Formula & Case & Theory & Remark & E_B of occupied level 2 (numbered from the HOMO, degenerate levels grouped) [eV] & E_B of occupied level 3 (numbered from the HOMO, degenerate levels grouped) [eV] & E_B of occupied level 4 (numbered from the HOMO, degenerate levels grouped) [eV] & E_B of occupied level 5 (numbered from the HOMO, degenerate levels grouped) [eV] & E_B of occupied level 6 (numbered from the HOMO, degenerate levels grouped) [eV] & E_B of occupied level 7 (numbered from the HOMO, degenerate levels grouped) [eV] \\
\hline
gaseous AlMe2Cl & name: chlorodimethylaluminium (DMAC) & G0W0@ωB97X-D3(BJ)//ωB97X-D3(BJ) & not checked against measurements & 11.9 & 11.9 & 14.2 & 14.5 & 22.3 & 24.5 \\
gaseous ZnCl(dmp) & name: chloro(3-dimethylaminopropyl)zinc & G0W0@ωB97X-D3(BJ)//ωB97X-D3(BJ) & not checked against measurements & 10.3 & 10.5 & 10.6 & 12.0 & 12.1 & 12.4 \\